Simulation summary

Formula; Symmetry; System; Functional; Result
cubic ScN; -; uniaxial strain ε = +1.5% along [111]; DFT (LDA); lowest Γ-point phonon frequency excluding acoustic modes (imaginary reported as negative) 304.7 1/cm
Al₄AsS₃; No. 139; uniaxial strain ε = +1.2% along [001]; hybrid DFT (HSE06); "DOS within ~0.2 eV of E_F 0.297 states/eV per atom; total energy per atom referenced to zero strain 1.074 meV atom⁻¹; longitudinal stress in uniaxial tension (+) or compression (−) 1.473 GPa"
CsKNaSb; No. 164; uniaxial strain ε = -4.5% along [112̄0]; DFT (LDA); "total energy per atom referenced to zero strain 7.256 meV atom⁻¹; longitudinal stress in uniaxial tension (+) or compression (−) -1.392 GPa"
Zr₂AlC; No. 194; keeping the Ti₂AlC lattice; rMS-RPBEl; calculated band gap 0.0 eV